First-principles data

Y6Ni2Pd (Immm) by r2SCAN => mean Bader basin volume (Y) 21.2 Å³, mean Bader basin volume (Ni) 26.2 Å³, mean Bader basin volume (Pd) 38.8 Å³
Ag2FeGaO4 (P-3m1) by r2SCAN+U => mean Bader basin volume (Ag) 18.0 Å³, mean Bader basin volume (Fe) 7.5 Å³, mean Bader basin volume (Ga) 7.2 Å³, mean Bader basin volume (O) 11.7 Å³
C12H6N2S4 (P21/c) by r2SCAN+rVV10 => mean Bader basin volume (C) 10.5 Å³, mean Bader basin volume (H) 6.2 Å³, mean Bader basin volume (N) 16.6 Å³, mean Bader basin volume (S) 25.1 Å³
YbCoGe2 (Cmcm) by r2SCAN => mean Bader basin volume (Yb) 15.9 Å³, mean Bader basin volume (Co) 14.3 Å³, mean Bader basin volume (Ge) 19.9 Å³
CaMg5Pd6 (P2/m) by r2SCAN => mean Bader basin volume (Ca) 11.9 Å³, mean Bader basin volume (Mg) 5.8 Å³, mean Bader basin volume (Pd) 26.5 Å³
ScHfSb (I4/mmm) by r2SCAN => mean Bader basin volume (Sc) 13.0 Å³, mean Bader basin volume (Hf) 19.6 Å³, mean Bader basin volume (Sb) 35.5 Å³
Sr8Co3N8 (C2/m) by r2SCAN => mean Bader basin volume (Sr) 18.9 Å³, mean Bader basin volume (Co) 18.8 Å³, mean Bader basin volume (N) 18.7 Å³
La2Zn2Si (C2/m) by r2SCAN => mean Bader basin volume (La) 25.5 Å³, mean Bader basin volume (Zn) 23.0 Å³, mean Bader basin volume (Si) 25.6 Å³
MgNiPt2 (P4/mmm) by r2SCAN => mean Bader basin volume (Mg) 4.7 Å³, mean Bader basin volume (Ni) 10.6 Å³, mean Bader basin volume (Pt) 20.4 Å³
La4Ru (I41/amd) by r2SCAN => mean Bader basin volume (La) 35.6 Å³, mean Bader basin volume (Ru) 30.8 Å³
Sc(NO3)3·5H2O (P-1) by r2SCAN+rVV10 => mean Bader basin volume (Sc) 8.2 Å³, mean Bader basin volume (N) 5.5 Å³, mean Bader basin volume (H) 1.7 Å³, mean Bader basin volume (O) 15.8 Å³
Sc4Sb3As (Cmmm) by r2SCAN => mean Bader basin volume (Sc) 12.0 Å³, mean Bader basin volume (Sb) 37.5 Å³, mean Bader basin volume (As) 33.0 Å³
LaMg4Si2 (P42/mnm) by r2SCAN => mean Bader basin volume (La) 25.1 Å³, mean Bader basin volume (Mg) 8.1 Å³, mean Bader basin volume (Si) 43.2 Å³
AgGaAl5 (P4/mmm) by r2SCAN => mean Bader basin volume (Ag) 27.3 Å³, mean Bader basin volume (Ga) 20.1 Å³, mean Bader basin volume (Al) 15.0 Å³
elpasolite Cs2NaLaBr6 by r2SCAN+rVV10 => mean Bader basin volume (Cs) 42.9 Å³, mean Bader basin volume (Na) 8.8 Å³, mean Bader basin volume (La) 20.9 Å³, mean Bader basin volume (Br) 43.2 Å³
SrCa5Zn6 (Cmmm) by r2SCAN => mean Bader basin volume (Sr) 20.8 Å³, mean Bader basin volume (Ca) 15.7 Å³, mean Bader basin volume (Zn) 33.9 Å³